1. TlBSe3 in Cc, no. 9: HSE06, on the structure from r²SCAN+rVV10, of the electrons alone, at long wavelengths birefringence Δn calculated with HSE06 0.315, HSE06 refractive index 2.694
2. TlMnF4 in C2/c: HSE06, on the structure from r²SCAN+U, of the electrons alone, at long wavelengths double refraction 0.008, n 1.738
3. Sr2Sb2O7 weberite: hybrid DFT (HSE06) computed Eg 3.34 eV; vs measured: band gap 3.86 eV
4. Sr4Mn3O10 in Cmce: Boltzmann equation in r²SCAN+U (remark: without scattering by spins) r2SCAN+U Boltzmann-transport phonon thermal conductivity anisotropy factor (highest/lowest direction) at T = 300 K 1.96, lowest directional κL at 300 K (r²SCAN+U) 1.35 W/mK, orientation-averaged phonon thermal conductivity at T = 300 K from r²SCAN+U Boltzmann transport calculations 2.00 W/mK